First-principles data

compound & symmetry & case & functional & mean atomic volume [Å³/atom] \\
\hline
CN3Zr4 & Pmmm & under 3 GPa pressure & r2SCAN & 12.2 \\